Computed values

Task: estimate the DFT-PBE result for TiNbCN (R3m).
Answer: density of states within about 0.2 eV of the Fermi energy 0.353 states/eV per atom and Fermi velocity averaged over the Fermi surface 6.144 10⁵ m/s

Q: What does DFT-PBE give for IrRe$_3$ (I4/mmm) (+1% (001) biaxial strain)?
A: The density of states within about 0.2 eV of the Fermi energy is 0.774 states/eV per atom, the Fermi velocity averaged over the Fermi surface is 5.539 10⁵ m/s, the E$_{strained}$ − E$_{unstrained}$ is 5.412 meV per atom and the mean biaxial stress (tension positive) is 5.592 GPa.

Task: estimate the DFT (LDA) result for V2CP MAX phase (P63/mmc).
Answer: density of states within about 0.2 eV of the Fermi energy 0.451 states/eV per atom

Q: What does GFN1-xTB (tight binding) give for Si$_2$CGe (P3m1) (-3.6% uniaxial deformation along [0001])?
A: The density of states within about 0.2 eV of the Fermi energy is 0.052 states/eV per atom, the E$_{strained}$ − E$_{unstrained}$ is 16.52 meV per atom and the uniaxial stress σ (positive in tension) is -8.799 GPa.

Q: What does DFT-r2SCAN give for NiAs-type AlAs (P63/mmc)?
A: The density of states within about 0.2 eV of the Fermi energy is 0.155 states/eV per atom and the Fermi velocity averaged over the Fermi surface is 7.037 10⁵ m/s.

Q: What does DFT-PBEsol give for ZnLiB$_2$ (P$\bar{6}$m2) (external pressure of 6 GPa)?
A: The density of states within about 0.2 eV of the Fermi energy is 0.144 states/eV per atom.

Q: What does DFT (LDA) give for CrNbTe4 (P2/m) (on the lattice of CrVTe4)?
A: The density of states within about 0.2 eV of the Fermi energy is 0.549 states/eV per atom, the spin polarisation in the vicinity of the Fermi level is 0.70 % and the largest atomic spin magnetic moment is 2.438 Bohr magnetons.

Task: estimate the DFT-PBEsol result for Sr$_2$AsVO$_6$ (P4/mmm) (using the Sr$_2$SbVO$_6$ cell parameters).
Answer: density of states within about 0.2 eV of the Fermi energy 0.338 states/eV per atom, spin polarisation in the vicinity of the Fermi level 64.30 % and largest atomic spin magnetic moment 0.551 Bohr magnetons

Task: estimate the DFT-PBEsol result for NiBi2 (C2/m) (-1.6% biaxial strain in the (001) plane).
Answer: density of states within about 0.2 eV of the Fermi energy 0.485 states/eV per atom

Task: estimate the DFT-r2SCAN result for RhHfGe (P$\bar{6}$2m) (external pressure of 6 GPa).
Answer: density of states within about 0.2 eV of the Fermi energy 0.563 states/eV per atom

Task: estimate the DFT-PBE result for a sheet of TiZrNTe2 (+1.5% biaxial strain in its plane).
Answer: density of states within about 0.2 eV of the Fermi energy 0.391 states/eV per atom, E$_{strained}$ − E$_{unstrained}$ 6.127 meV per atom and mean in-plane 2D stress (positive = tensile) 2.926 N/m

Task: estimate the DFT (LDA) result for RhRu$_2$ (C2/c) (ε = +2.4% along [001], all other strain components zero).
Answer: density of states within about 0.2 eV of the Fermi energy 0.868 states/eV per atom, E$_{strained}$ − E$_{unstrained}$ 12.26 meV per atom and uniaxial stress σ (positive in tension) 12.96 GPa

Q: What does DFT-r2SCAN give for CrNbN2 (P-6m2) (remark: not the ground state)?
A: The density of states within about 0.2 eV of the Fermi energy is 0.574 states/eV per atom, the Fermi velocity averaged over the Fermi surface is 2.709 10⁵ m/s, the spin polarisation in the vicinity of the Fermi level is 24.26 % and the largest atomic spin magnetic moment is 1.658 Bohr magnetons.

Q: What does DFT-PBEsol give for SnSi$_4$Ge$_5$ (R3m) (-2.25% (0001) biaxial strain)?
A: The density of states within about 0.2 eV of the Fermi energy is 0.098 states/eV per atom, the E$_{strained}$ − E$_{unstrained}$ is 12.26 meV per atom and the mean biaxial stress (tension positive) is -3.783 GPa.

Task: estimate the revTPSS result for MoWO$_5$ (Amm2) (+3.6% (001) biaxial strain).
Answer: density of states within about 0.2 eV of the Fermi energy 0.477 states/eV per atom

Q: What does DFT-r2SCAN give for Co$_3$Cu$_5$ (P$\bar{6}$m2) (using the Cu$_5$Al$_3$ cell parameters)?
A: The density of states within about 0.2 eV of the Fermi energy is 0.654 states/eV per atom, the spin polarisation in the vicinity of the Fermi level is -56.55 % and the largest atomic spin magnetic moment is 1.968 Bohr magnetons.

Task: estimate the DFT-PBE result for CsCl-type LaMg (-3% (001) biaxial strain, out-of-plane dimension fixed).
Answer: density of states within about 0.2 eV of the Fermi energy 0.997 states/eV per atom, Fermi velocity averaged over the Fermi surface 3.806 10⁵ m/s and mean biaxial stress (tension positive) -2.570 GPa

Task: estimate the DFT-PBEsol result for L10 AuAg (P4/mmm).
Answer: density of states within about 0.2 eV of the Fermi energy 0.236 states/eV per atom and Fermi velocity averaged over the Fermi surface 11.69 10⁵ m/s

Task: estimate the DFT-PBE result for FeNiB2 (Amm2) (-1.2% uniaxial strain along [010]).
Answer: density of states within about 0.2 eV of the Fermi energy 0.402 states/eV per atom, Fermi velocity averaged over the Fermi surface 3.279 10⁵ m/s, spin polarisation in the vicinity of the Fermi level 12.20 % and largest atomic spin magnetic moment 1.017 Bohr magnetons

Task: estimate the DFT-PBE result for IrMgP$_2$ (R3m).
Answer: density of states within about 0.2 eV of the Fermi energy 0.495 states/eV per atom and Fermi velocity averaged over the Fermi surface 5.022 10⁵ m/s

Task: estimate the DFT-PBE result for Co$_6$NbTi (P4/mmm) (-1% uniaxial deformation along [001]).
Answer: density of states within about 0.2 eV of the Fermi energy 1.092 states/eV per atom

Q: What does rSCAN give for Ga$_2$NP (P3m1) (-3.6% (0001) biaxial strain)?
A: The density of states within about 0.2 eV of the Fermi energy is 0.081 states/eV per atom.

Task: estimate the DFT-PBEsol result for AgZn$_2$Sr (P4/mmm).
Answer: density of states within about 0.2 eV of the Fermi energy 0.529 states/eV per atom, Fermi velocity averaged over the Fermi surface 5.129 10⁵ m/s, Hill shear modulus 18.42 GPa, E$_{VRH}$ 49.20 GPa, C11 54.78 GPa and C12 45.28 GPa

Task: estimate the rSCAN result for Cu$_2$TaYSi$_4$ (P4mm).
Answer: density of states within about 0.2 eV of the Fermi energy 0.271 states/eV per atom

Q: What does DFT-PBE give for PtCoFe$_6$ (P4/mmm) (+1% (001) biaxial strain, out-of-plane dimension fixed)?
A: The density of states within about 0.2 eV of the Fermi energy is 0.600 states/eV per atom, the spin polarisation in the vicinity of the Fermi level is -39.11 % and the largest atomic spin magnetic moment is 2.772 Bohr magnetons.

Task: estimate the DFT-PBE result for InAgSb$_2$ (C2/m).
Answer: density of states within about 0.2 eV of the Fermi energy 0.488 states/eV per atom and Fermi velocity averaged over the Fermi surface 9.436 10⁵ m/s

Task: estimate the DFT-PBEsol result for RuZrCaSrO$_6$ (Pmmm) (remark: doubtful).
Answer: density of states within about 0.2 eV of the Fermi energy 0.426 states/eV per atom, spin polarisation in the vicinity of the Fermi level 0.72 % and largest atomic spin magnetic moment 0.335 Bohr magnetons

Task: estimate the TPSS result for AlNbHfC (P$\bar{3}$m1) (ε = +3% along [0001], all other strain components zero).
Answer: density of states within about 0.2 eV of the Fermi energy 0.336 states/eV per atom

Q: What does BLYP give for C15b Laves phase SnCu$_4$Mg (-0.75% uniaxial deformation along [110]) (remark: doubtful)?
A: The density of states within about 0.2 eV of the Fermi energy is 0.142 states/eV per atom.

Q: What does DFT-PBE give for Na6GeS (P-6m2)?
A: The density of states within about 0.2 eV of the Fermi energy is 0.270 states/eV per atom.

Task: estimate the DFT-PBEsol result for PdPtSi (Amm2) (+1.6% (001) biaxial strain).
Answer: density of states within about 0.2 eV of the Fermi energy 0.223 states/eV per atom, E$_{strained}$ − E$_{unstrained}$ 4.182 meV per atom and mean biaxial stress (tension positive) 2.981 GPa

Task: estimate the DFT-PBEsol result for MoWCr$_2$N$_4$ (Pmm2) (+1.5% (001) biaxial strain, out-of-plane dimension fixed).
Answer: density of states within about 0.2 eV of the Fermi energy 0.596 states/eV per atom, spin polarisation in the vicinity of the Fermi level 17.50 %, largest atomic spin magnetic moment 1.327 Bohr magnetons, E$_{strained}$ − E$_{unstrained}$ 9.969 meV per atom and mean biaxial stress (tension positive) 11.64 GPa